Computed values

We ran DFT (LDA) on TiNiSi4 in R-3m (+1% [11-20] uniaxial strain, lateral dimensions fixed) and found that its mean density of states in a window of roughly ±0.2 eV centred on E_F is 0.341 states/eV per atom, its strain-induced change in total energy is 1.102 meV per atom and its uniaxial stress σ (positive in tension) is 2.321 GPa.

We ran DFT-r2SCAN on NbReS3Te in P3m1 and found that its mean density of states in a window of roughly ±0.2 eV centred on E_F is 0.880 states/eV per atom.

When L10 NiCu (-0.5% strain applied along the [110] axis) is calculated with optB88-vdW (remark: doubtful), the mean density of states in a window of roughly ±0.2 eV centred on E_F is 1.176 states/eV per atom.

We ran DFT (LDA) on CrTaS4 in P-6m2 (biaxial ε_∥ = +1.5%, (0001) plane) and found that its mean density of states in a window of roughly ±0.2 eV centred on E_F is 0.475 states/eV per atom.